Computed values

Crystal	Symmetry	Method	Result
PtRhCuAl3	Pmm2	GGA-PBEsol	calculated energy gap 0.00 eV
CsCdHgGaSe4	C2	SCAN+rVV10	CBM effective mass 0.22 mₑ